Computed values

SevenNet-0 (machine-learned potential) run on B2 NiGa (Pm-3m), -2% biaxial strain in the (110) plane (remark: without LO-TO splitting) finished: maximum zone-center phonon frequency (no LO-TO splitting) = 232 cm⁻¹
PBEsol run on Ni2BiBr (P-4m2) (remark: without LO-TO splitting) finished: maximum zone-center phonon frequency (no LO-TO splitting) = 242 cm⁻¹
MACE-MPA-0 (machine-learned potential) run on ScInN2 (R-3m) (remark: without LO-TO splitting) finished: maximum zone-center phonon frequency (no LO-TO splitting) = 495 cm⁻¹
PBE run on rhombohedral Al₂CS (R3m), -3.6% biaxial strain in the (0001) plane, other dimensions held (remark: without LO-TO splitting) finished: maximum zone-center phonon frequency (no LO-TO splitting) = 745 cm⁻¹
MACE-MPA-0+D3(BJ) (machine-learned potential) run on antiperovskite Ca3SnO (Pm-3m) (remark: without LO-TO splitting) finished: maximum zone-center phonon frequency (no LO-TO splitting) = 288 cm⁻¹
EAM (force field) run on tetragonal FeNi₂ (I4/mmm) (remark: without LO-TO splitting) finished: maximum zone-center phonon frequency (no LO-TO splitting) = 262 cm⁻¹
PBE run on trigonal ScIn₂GaN₄ (P3m1) (remark: without LO-TO splitting) finished: maximum zone-center phonon frequency (no LO-TO splitting) = 646 cm⁻¹
PBEsol run on tetragonal HfTaO₄ (P4/mmm) (remark: without LO-TO splitting) finished: maximum zone-center phonon frequency (no LO-TO splitting) = 586 cm⁻¹